DFT results

LAK on r²SCAN geometries predicts that diamond (space group Fd-3m) doped with 1.56 at.% substitutional tin on carbon sites (2.8×10²¹ atoms/cm³) (without spin-orbit coupling, periodic arrangement of neutral dopant atoms, undoped bulk r2SCAN cell dimensions) (remark: not checked against measurements) has a mean energy of the Sn p level in the valence band above the valence band edge of -0.91 eV, a bottom of the Sn p level in the valence band (above the valence band edge) of -1.32 eV, an upper edge of the Sn p band in the valence band, relative to the VBM of -0.47 eV, an occupancy of the Sn-derived p level in the VB of 100 % and a share on Sn of the Sn p level in the valence band of 27 %. DFT-HSE06 gives the Y-F pair (Y(Hf)–F(O)) in monoclinic hafnium(IV) oxide in P2_1/c (charge -1, spin 1/2, on the O site with 3 Hf at a mean 2.08 Å, about C1 symmetry, nucleus: Hf with 6 O at 2.07 to 2.27 Å and 1 F at 2.16 Å, with the most spin) (remark: hardly checked against measurements for such a metal; the orbital term is left out, and may be large; the isotropic part lacks core polarization) a smallest-magnitude principal value of the ¹⁷⁷Hf hyperfine tensor of 4.25 MHz, an intermediate-magnitude principal value of the ¹⁷⁷Hf hyperfine tensor of -14.3 MHz and a principal component of A(¹⁷⁷Hf) with the largest absolute value of -21.6 MHz. DFT-r2SCAN gives vacancy-mediated Cd diffusion in titanium disilicide (TiSi2) in Fddd (Si-substitutional, in a pair with V_Si, axes chosen so that c > b > a, rich limits at Δμi = 0 or zero vacancy formation energy, whichever is reached first, without other compounds) (remark: this method missed its lab check; diffusion in real samples may be far faster) an Ea for diffusion, equilibrium cv, Ti-rich of 2.09 eV and an Ea for diffusion, equilibrium cv, Si-rich of 2.88 eV. LC-ωPBE-D3(BJ)/SMD//B3LYP-D4 gives water attack on the Si-O bond of Si(CH2SiH3)(OH)2-OSiH3 that cleaves it with H3PO4 assistance, in aqueous solution (cluster model of a low-k dielectric or silane monolayer) (3 extra explicit H2O, [etchant] = 1 M, associative alternative to the lowest pathway found) (remark: this method missed its lab check) a ΔG‡(25 °C, largest rise from reactants or any earlier minimum) of 93.8 kJ/mol. RPBE on r²SCAN geometries gives Os migration by the vacancy mechanism in Ru in P63/mmc (on Ru's site, paired with a vacancy of Ru) (remark: the same calculation in r2SCAN missed its lab check on differences between solutes) an Ea for diffusion, equilibrium cv of 5.11 eV and a Q at fixed vacancy concentration of 2.47 eV. PW6B95-D3(BJ)//ωB97X-D3(BJ) predicts that the gas-phase ligand exchange Ti(CH3)CpCl2 + Al(CH3)3 → Ti(CH3)2CpCl + Al(CH3)2Cl (remark: not checked against measurements) has a relative enthalpy ΔH of the singlet TS in step 2 of 2 at 298 K (separated reactants as zero) of -6.1 kJ/mol. HSE06 on r²SCAN geometries predicts that an O atom (bonded to 1 In, 2 Ga and 1 Zn; 3.31 Å from the defect) at an O vacancy (charge +2; the missing O was bonded to 1 In, 1 Ga and 1 Zn; nearest metals Zn at 1.7 Å, Ga at 1.9 Å, In at 2.3 Å, Ga at 3.5 Å and Ga at 3.8 Å) in a-In–Ga–Zn–O with cation ratio In:Ga:Zn = 2:3:1 (remark: such values missed their lab check; a learned potential made the glass) has an oxygen-17 quadrupolar coupling C_Q of 2.55 MHz. PBEsol ΔSCF on r²SCAN+rVV10 geometries gives a surface O atom (bonded to H and 2 Al; donating an H bond to O; 2.5 Å below the adsorbate-free surface's top heavy atom) beside the adsorbed product of the step O-H* + Si2Cl6 → O-Si(SiCl3)Cl2* + HCl (SiCl3 = trichlorosilyl) on amorphous Al2O3 with a surface OH density of 7.2 nm⁻² (θ = 0.90 nm⁻²) (remark: its lab check passed, but had no case like this; one small patch, and a learned potential made the glass; the surface is metastable, as it has a lower form; the product may have lower forms) an O 1s core-level binding energy (CLBE, from the surface's pre-adsorption vacuum level, aligned to one measured peak) of 537.55 eV and an O 1s binding energy shift relative to the substrate peak of 1.51 eV. r²SCAN on HSE06 geometries predicts that the Zn-Zn pair (Zn(Ga)–Zn(Ga)) in gallium monophosphide (GaP) (charge -1, spin 1/2, about C2v symmetry, nucleus: P with 3 Ga at 2.34 to 2.36 Å and 1 Zn at 2.39 Å, 3.82 Å from the atom with the most spin, mean of 2 alike) (remark: probably depends on the cell's size) has a ∫(ρ↑ − ρ↓) dV over the atom's Voronoi cell of 0.082 electrons. HSE06 ΔSCF on r²SCAN geometries gives a random atom in a-In–Ga–Zn–O with cation ratio In:Ga:Zn = 5:1:6 (defectless) (remark: not checked against measurements; a learned potential made the glass) a mean O 1s binding-energy shift of the 10 sites coordinated by 3 In and 1 Zn, referenced to the mean for O in the defect-free film of -0.13 eV, an avg. ΔBE(O 1s) (3 sites bonded to 4 In, vs. mean O BE of the defect-free film) of 0.10 eV, a mean O 1s binding energy of the 5 sites bound to 1 In, 1 Ga and 2 Zn minus that of all O atoms in the defect-free film of 0.27 eV, a mean O 1s binding-energy shift of the 3 sites coordinated by 1 In and 2 Zn, referenced to the mean for O in the defect-free film of -0.45 eV, a mean O 1s binding-energy shift of the 7 sites coordinated by 1 In and 3 Zn, referenced to the mean for O in the defect-free film of 0.10 eV and an avg. ΔBE(O 1s) (3 sites bonded to 4 Zn, vs. mean O BE of the defect-free film) of -0.19 eV. r²SCAN+rVV10 on rev-vdW-DF2 geometries predicts that an ordered monolayer of the thiol C12H26S (R-SH → RS* + ½ H2, R = dodecyl) on bare Re(0001) substrate (3.81 molecules per square nanometre, with 1 in the computational cell) (remark: this kind of calculation missed its lab check; such changes were mostly too negative) has a work function difference (coated minus uncoated) of -1.80 eV. r²SCAN+rVV10 gives the reaction PH2* + H* → PH* + H2(g) (elimination from an adsorbed fragment; the group's H leaves with the other site's H) at two bonded surface atoms (Ge-PH2 and Ge-H) on Ge(110) surface with all other surface sites capped by H (in-plane supercell area 1.36 nm²) a transition-state interatomic distance of the H–H bond made in the reaction of 0.78 Å, a TS bond length of the P–H bond that is cleaved of 2.33 Å, a TS bond length of the Ge–H bond that is cleaved of 2.38 Å and a lower bound on ν_imag at the transition state of 290 cm-1. HSE06 on r²SCAN geometries predicts that a Ga atom (bonded to 5 O; 3.68 Å from the defect) at an O vacancy (charge 0; the missing O was bonded to 1 In and 2 Ga; nearest metals Ga at 1.5 Å, In at 1.5 Å, Ga at 2.5 Å, Ga at 3.3 Å and In at 3.4 Å) in amorphous In-Ga oxide (In:Ga = 1:2) (remark: such values missed their lab check; a learned potential made the glass) has a gallium-71 quadrupolar coupling C_Q of 11.1 MHz. PBEsol on r²SCAN geometries predicts that vacancy-mediated Mn diffusion in tantalum(III) nitride (TaN) in P-6m2 (occupying the N lattice site, associated with a missing N atom) (remark: not checked against measurements; activation energies built on it missed their lab check) has a migration energy in the (001) plane of 3.73 eV and a maximum saddle-point energy of the dopant-moving jumps, with the lowest dopant–vacancy pair as zero of 2.82 eV. DFT-r2SCAN predicts that a Zn atom (bonded to 3 O; to 4 O without the defect; 1.97 Å from the defect) at an O vacancy with one H 2.3 Å away (charge -1; as H on metal; the missing O was bonded to 1 In and 3 Zn; the metals nearest to the vacant site are In at 1.9 Å, Zn at 2.0 Å, Zn at 2.2 Å, Zn at 2.2 Å and In at 3.0 Å) in amorphous indium zinc oxide with an atomic In:Zn ratio of 1:1 (remark: not checked against measurements; a learned potential made the glass; it may ionize in a larger cell; metals trap two of the electrons, and in HSE06 such forms are almost never as stable as charge +1; without the cell's charged background, about 0.2 eV higher per unit of positive charge; with the core hole its sign may differ) has an initial-state ΔBE(Zn 1s) vs. the Zn mean in the defect-free film of 0.59 eV and a defect-induced initial-state shift in the Zn 1s binding energy of the same atom of 0.70 eV. DFT-r2SCAN gives an In atom (bonded to 6 O; 3.73 Å from the defect) at interstitial H (charge -1; as H on metal; nearest metals Zn at 1.6 Å, In at 1.9 Å, Ga at 2.8 Å, In at 2.9 Å and Ga at 3.0 Å) in amorphous In-Ga-Zn oxide (In:Ga:Zn = 4:1:1) (remark: not checked against measurements; a learned potential made the glass; usually not the lowest form at this charge; includes a lasting rearrangement of the glass; without the cell's charged background, about 0.2 eV higher per unit of positive charge; with the core hole its sign may differ) an initial-state ΔBE(In 1s) vs. the In mean in the defect-free film of -0.44 eV and a defect-induced initial-state shift in the In 1s binding energy of the same atom of -0.10 eV. DD-PBE0 on HSE06 geometries gives the Y-O pair (Y(Al)–O(N)) in aluminium nitride (AlN) (charge 0, spin 1/2, about C1 symmetry, nucleus: Al with 4 N at 1.85 to 1.90 Å, 5.37 Å from the atom with the most spin) (remark: this charge is never the stable one) an e²qQ/h of ²⁷Al of -2.34 MHz and a ∫(ρ↑ − ρ↓) dV over the atom's Voronoi cell of 0.005 electrons. DFT-r2SCAN predicts that GaAs (space group F-43m) doped with 3.4×10²⁰ cm⁻³ Sn occupying 1.56% of the As sublattice (periodic neutral impurities, r2SCAN lattice of the undoped host) has an average linear lattice strain if the cell were allowed to relax of 0.143 % and a solute lattice expansion coefficient (linear strain per solute number density) of 4.15 Å3. r²SCAN+rVV10 on rescaled r²SCAN geometries gives He migration by the interstitial mechanism in RhAl in Pm-3m (remark: not checked against measurements) a migration barrier for 3D diffusion without ZPE correction of 0.49 eV and an activation energy for three-dimensional migration including r2SCAN zero-point energy of 0.43 eV. DD-RSH-CAM predicts that substitutional Be on the Mo site (Be(Mo)) in 2H-molybdenum(IV) telluride (remark: not converged with the cell's size) has an ε(0/-1) − Ev of 0.44 eV and an Ec − ε(0/-1) of 0.70 eV. HSE06 on r²SCAN geometries gives an In atom (bonded to 6 O; 2.56 Å from the defect) at interstitial H (charge -1; as a hydroxyl; nearest metals Ga at 2.2 Å, In at 2.6 Å, Ga at 2.8 Å, Ga at 2.8 Å and Ga at 3.1 Å) in amorphous In-Ga oxide (In:Ga = 1:5) (remark: such values missed their lab check, which had only other elements; a learned potential made the glass; metals trap two of the electrons, and in HSE06 such forms are almost never as stable as charge +1; includes a lasting rearrangement of the glass; the sign means little, as η is near 1) a ¹¹⁵In nuclear quadrupole coupling constant (C_Q) of 117 MHz. LDA on r²SCAN+rVV10 geometries gives a shorted capacitor of monoclinic (P21/c) ZrO2 (001) between RuAl(110) electrodes (8 cation planes thick, clamped to the polar phase's lattice, twofold axis a along the polar phase's long axis, CsCl-type RuAl strained to fit the film, abrupt single-domain model) (remark: not checked against measurements) a total energy referenced to the corresponding polar-phase capacitor of -33 meV per formula unit and an interface and electrostatic-field part of the energy difference from the polar capacitor of 0.04 J/m^2. harmonic transition-state theory on optB88-vdW//rev-vdW-DF2 gives the reaction Cu(CF3C(O)CC(CF3)O)(hfac)* → Cu(hfac)* + CF3C(O)CC(CF3)O* on Al/Cu-terminated η2-CuAl(001) (axes b < c < a) (hfac: hexafluoroacetylacetonate) (remark: the same calculation in rev-vdW-DF2 missed its lab check on barriers; only an estimate, as no saddle converged) a log10 of the forward rate constant in s⁻¹ at 200 °C of 6.1, a log10 of the forward rate constant in s⁻¹ at 300 °C of 7.3, a log10 of the forward rate constant in s⁻¹ at 400 °C of 8.1 and a 300 °C reverse rate constant per site at unit coverages, log10(k/s⁻¹) of 1.7. ωB97M-V with measured sublimation enthalpies gives the reaction W((CH3)3CN)2(N(CH3)2)2(g) + 6 (CH3)3CNH2(g) → W(s) + 12 CH3CH2CH3(g) + 5 N2(g) (remark: this method missed its lab check) a heat of reaction at 298 K (ΔH) of -3.71 eV. r²SCAN+rVV10 gives the band of the O-H stretch of weakly hydrogen-bonded OH bonded to Si (one mode per cell) at the reacting site before the step O-SiMe3* + SiH(NMe2)3 → O-SiH(NMe2)2* + SiMe3(NMe2) (earlier: SiMe3(NMe2) binds at O-H and loses NMe2 as HNMe2) on α-cristobalite SiO2(101) with 4.9 single silanols per nm² (1.6 nm² cell) (remark: such values missed their lab check in r2SCAN+rVV10; rough for a hydrogen-bonded group) a Morse-corrected vibrational frequency of 3497 cm-1. rev-vdW-DF2 predicts that the RuF5* + AlCl2* → RuF4* + AlCl2F* step on the (110) surface of RuAl with mixed Al/Ru termination (remark: this method puts whole depositions too far uphill) has a ΔE_rxn (species adsorbed separately) of -1.70 eV. LC-ωPBE-D3(BJ)/SMD//B3LYP-D4 predicts that Si-C bond rupture in the SiF3-CH2F model cluster by HF2⁻(aq), representing a pristine or plasma-processed low-k film (with 3 extra explicit water molecules and 1 M etchant, via an associative route) (remark: this method missed its lab check; the change with temperature is unreliable) has a log10(k_Eyring/s⁻¹) per bond at 80 °C with 1 mol/L etchant of -2.3. r²SCAN+rVV10 predicts that a perovskite SrZrO3 supercell of 8 formula units with 1 Zr replaced by W and 1 Sr removed (lowest-energy config. found, stress σ = 0, s.g. P1) (remark: not checked against measurements) has an average Sr–ligand bond length of 2.689 Å, a shortest Sr bond length of 2.464 Å, an effective coordination number of Sr of 8.5, a maximum atomic displacement of Sr relative to its ideal position of 0.21 Å, an average Zr–ligand bond length of 2.088 Å and a shortest Zr bond length of 2.041 Å. HSE06 on r²SCAN geometries predicts that an In atom (neighbours O at 2.09, 2.17, 2.25, 2.26 and 2.50 Å; nearest metal Zn at 3.22 Å; 2.15 Å from the defect) with the most spin in its sphere at an O vacancy with one H 4.1 Å away (charge 0; as H on metal; the missing O was bonded to 2 In, 1 Ga and 1 Zn; the metals nearest to the vacant site are In at 1.9 Å, In at 2.1 Å, Zn at 2.2 Å, Ga at 3.3 Å and Ga at 3.4 Å) in InGaZnO4 (amorphous) (remark: not checked against measurements; a learned potential made the glass; it may ionize in a larger cell; this method's Ga and In couplings were 30 to 70% too small in two measured radicals; the isotropic part lacks core polarization; this form is never the stable one in HSE06) has an isotropic hyperfine parameter a for In-115 of 3836 MHz, a weakest principal hyperfine coupling to the indium-115 nucleus of 3752 MHz, a middle eigenvalue of the In-115 hyperfine matrix (ordered by magnitude) of 3753 MHz and a largest-magnitude principal value of the ¹¹⁵In hyperfine tensor of 4004 MHz. rev-vdW-DF2//r²SCAN+rVV10 gives the reaction Sn(tfac)2* + 2 F* → Sn vacancy + SnF2(tfac)2(g) (tfac = trifluoroacetylacetonate) at a top Sn atom (originally bonded to 5 O and 1 F) on fluorinated rutile SnO2(110) (9.3 F/nm²) (1.29 nm² slab cell) (remark: not checked against measurements; a state may be metastable; sensitive to the slab's thickness) a desorption energy (E_des) of the etch product of 1.97 eV. ωB97M-V/SMD//B3LYP-D4 with no outer waters predicts that the [In(C2H4NO2)3] species in an aqueous medium (distorted octahedral, singlet, ligand bound by 3 amine N and 3 carboxyl O; ligand, in any protonation state: glycinate) has an intrinsic atomic orbital partial charge on indium of 1.51 e, a mean intrinsic atomic orbital charge per glycinate ligand of -0.50 e and an intrinsic atomic orbital (IAO) charge of the most positive hydrogen of 0.348 e. DFT-r2SCAN predicts that a Zn atom (bonded to 4 O; to 5 O without the defect; 2.10 Å from the defect) at an O vacancy (charge 0; the missing O was bonded to 1 In, 1 Ga and 2 Zn; nearest metals Ga at 1.5 Å, Zn at 1.7 Å, Zn at 2.1 Å, In at 2.4 Å and Zn at 3.4 Å) in a-In–Ga–Zn–O with cation ratio In:Ga:Zn = 4:2:3 (remark: not checked against measurements; a learned potential made the glass; with the core hole its sign may differ) has an initial-state ΔBE(Zn 1s) vs. the Zn mean in the defect-free film of 0.29 eV and a defect-induced initial-state shift in the Zn 1s binding energy of the same atom of 0.43 eV.